First-principles data

the ligand redistribution BBr₃(g) + GeH₄(g) → BHBr₂(g) + GeH₃Br(g) was studied in ωB97X-D3(BJ), where its B-Br distance (reacting bond in the first reactant) equals 1.89 Å, its B-Br Mayer bond order (reacting bond in the first reactant) equals 1.38, its Hirshfeld charge on the B in the first reactant equals 0.09 e, its Ge-H distance (reacting bond in the second reactant) equals 1.53 Å, its Ge-H Mayer bond order (reacting bond in the second reactant) equals 0.96 and its Hirshfeld charge on the Ge in the second reactant equals 0.24 e.
an intermediate of the gas-phase ligand exchange MoBr4 + BCl3 → MoBr3Cl + BBrCl2 (triplet, with both the old and the new bonds) was studied in ωB97X-D3(BJ), where its B-Br distance (bond that the reaction forms) equals 2.31 Å and its B-Br Mayer bond order (bond that the reaction forms) equals 0.54.